Formula & Space group & Theory & ρ$_{calc}$ [g cm⁻³] & Signed distance to the hull of all other phases (positive above) [meV/atom] & E$_{coh}$ [eV per atom] \\
\hline
MgAl$_{2}$SnSb$_{4}$ & I$\bar{4}$, tetragonal & r2SCAN+rVV10 & 4.50 & 21 & 3.20 \\